formula & space group & case & method & remark & result \\
\hline
rhombohedral KRhSe2 & R-3m & (11-20) surface plane, thickness t = 5.8 Å & HSE & - & calculated VBM–CBM gap 0.00 eV \\
monoclinic Li3Au8 & C2/m & - & PET-OMAD-S (machine-learned potential) & - & E_form -0.34 eV per atom \\
tetragonal Ca2CoPt3Si4 & P-4m2 & neutral Ca_i defect, 30 atoms/cell & DFT-LDA & - & D(E) averaged from about 0.4 eV below to about 0.4 eV above EF 0.461 states/eV per atom; largest local spin magnetic moment μ_spin 0.002 μ_B \\
tetragonal Y4SiSe3 & I4/mmm & neutral V_Se defect (site 2 of 2), 32-atom supercell, elemental reference states & OFR2 & doubtful: it includes the strain energy of another functional's geometry & ΔEf 4.52 eV \\